First-principles data

We ran DFT-r2SCAN on hexagonal magnesium aluminum boride Mg$_{3}$Al$_{2}$B$_{2}$ (P-6m2) and found that its net spin moment is 0.00 μB per atom.
We ran a calculation of effective masses (r2SCAN on HSE06's structure, without spin-orbit coupling) on rhombohedral lithium lead oxide Li$_{8}$PbO$_{6}$ (R-3) and found that its average effective mass of holes is 2.62 m₀, its electron density-of-states effective mass is 0.73 m₀, its effective electron mass m$_{n}$* in the direction of lowest mass is 0.67 m₀, its maximum directional electron effective mass is 0.81 m₀, its splitting between the lowest and next conduction bands at the conduction band minimum is 4.70 eV and its density of states effective mass of holes m$_{dh}$ is 10.28 m₀.
When orthorhombic cesium lithium hafnium telluride CsLiHfTe$_{3}$ (Cmcm) is calculated with DFT-r2SCAN, the high-frequency dielectric constant is 8.25, the lowest optic-mode frequency ω$_{opt}$,min is 25 cm⁻¹, the highest zone-centre vibrational frequency including the LO shift is 389 cm⁻¹, the largest principal refractive index is 3.26 and the maximum principal-axis Born charge Z* for Hf is 8.44 e.
We ran r2SCAN+rVV10 on tetragonal cesium manganese phosphide CsMnP (P4/nmm) and found that its mass per unit volume is 4.60 g/cm³, its formation energy ΔE$_{cp}$ relative to the most competing phases is -123 meV per atom and its crystal binding energy relative to isolated atoms is 3.28 eV atom⁻¹.
We ran DFT-r2SCAN on Ti2Mo3H2 (I4/mmm) and found that its E$_{f}$ is -0.25 eV atom⁻¹.
When Cs2AgAsBr6 (Fm-3m) is calculated with r2SCAN+rVV10, averaged at 300 K, the average effective mass of holes is 0.37 m₀.
We ran DFT-r2SCAN on InGaF4 (Cmcm) and found that its net spin moment is 0.00 μB per atom.
We ran r2SCAN+rVV10 on ScCuAs2 (P4/nmm) and found that its V/N is 16.7 Å3/atom.